DFT-r2SCAN gives CsGeTaS5 [No. 2] (ε_biax = +3.6% in the (001) plane, all other strains zero) (remark: doubtful) a mean electron mass of 0.60 electron masses. DFT (LDA) predicts that Cd2Mg2S3Se [No. 35] has a mean electron mass of 0.18 electron masses. DFT-HSE06 predicts that Al3In4N7 [No. 160] (at the lattice parameters of Sc4Al3N7) has a mean electron mass of 0.25 electron masses. DFT (LDA) predicts that C10H9BrClNO2 [P21] has a mean electron mass of 3.51 electron masses. GLLB-SC predicts that rutile SnO2 (ε_biax = -2.25% in the (100) plane) has a mean electron mass of 0.27 electron masses. When unstrained SnO2 (P42/mnm) is measured, the electron mass is 0.3 m_e (density-of-states). DFT-r2SCAN gives AgHF2 [No. 194] (ε_biax = +2.4% in the (0001) plane) a mean electron mass of 0.57 electron masses. r²SCAN+rVV10 gives C4Cl3CoO4Ge [No. 146] a mean electron mass of 2.43 electron masses. HSE06+D3(BJ) gives C10F22 [No. 2] a mean electron mass of 2.58 electron masses. r²SCAN+D4 gives C8H12S4 [No. 2] (at a pressure of 4.5 GPa) a mean electron mass of 1.51 electron masses. DFT-r2SCAN gives TiBa2O3F2 [No. 129] a mean electron mass of 0.92 electron masses. DFT-r2SCAN predicts that Sb4N6S [No. 58] has a mean electron mass of 0.32 electron masses. r²SCAN+rVV10 gives C3H6N10O3 [No. 1] (at a pressure of 4 GPa) (remark: doubtful) a mean electron mass of 4.60 electron masses. LAK gives CdSe [No. 166] a mean electron mass of 0.17 electron masses. In the lab, CdSe (P63mc) shows an electron mass of 0.13 m_e (at Γ). DFT-r2SCAN gives Cd2Ag3SbO6 [No. 12] a mean electron mass of 0.32 electron masses. DFT (LDA) predicts that AgP3O8 [No. 12] (remark: doubtful: it relaxed to a cell whose proportions differ from the given one's by over 8%) has a mean electron mass of 0.52 electron masses. optB88-vdW gives WO3 [P-421m] (-2.4% uniaxial strain along [001]) (remark: doubtful: the cell's symmetry or starting geometry may have kept it from a lower structure) a mean electron mass of 0.43 electron masses. In the lab, unstrained WO3 (P21/c) shows an electron mass of 0.9 m_e (298 K, approximate value). DFT-PBEsol predicts that SnZrLaKO6 [No. 112] has a mean electron mass of 0.54 electron masses. DFT-PBEsol gives ordered Hg0.5Mg0.5Se [No. 36] a mean electron mass of 0.22 electron masses. DFT-r2SCAN gives SnSr6SiNF [No. 216] (remark: doubtful: the gap is so narrow that the bands may be inverted) a mean electron mass of 0.06 electron masses. AM05 predicts that Sr2TeSe2 [No. 139] (at a pressure of 3 GPa) has a mean electron mass of 0.31 electron masses. DFT-r2SCAN predicts that HfO2 [Pbcn] (+1.5% uniaxial strain along [001], other dimensions held) has a mean electron mass of 1.00 electron masses. r²SCAN+D3(BJ) gives Hf4SnS9Se [P3m1] a mean electron mass of 0.57 electron masses. BLYP+D3 gives C12H8O4S4 [C2221] (-1.2% biaxial strain in the (001) plane) a mean electron mass of 1.72 electron masses. DFT-HSE06 predicts that PbCd2S3 [P3m1] (remark: doubtful) has a mean electron mass of 0.68 electron masses. DFT (LDA) predicts that InAlZnS2Te2 [No. 5] (remark: doubtful) has a mean electron mass of 0.16 electron masses. LMBJ predicts that AuSr2AsO6 [No. 12] (ε_biax = -1.5% in the (010) plane) has a mean electron mass of 2.62 electron masses. DFT-r2SCAN gives AgCNS [C2/c] a mean electron mass of 0.69 electron masses. HSE06+D3(BJ) predicts that C7H8O [P21] has a mean electron mass of 1.65 electron masses. r²SCAN+rVV10 gives SnBrI [Pnma] (on the lattice of SnClI) a mean electron mass of 0.42 electron masses. r²SCAN+D4+SOC gives C2N2Te2Se [No. 62] (at a pressure of 1 GPa) a mean electron mass of 0.58 electron masses. r²SCAN+D3(BJ) gives C10H8N2 [No. 14] a mean electron mass of 4.46 electron masses. DFT-r2SCAN gives TiAgCu3Te4 [No. 23] (ε_biax = -0.8% in the (001) plane) a mean electron mass of 0.82 electron masses.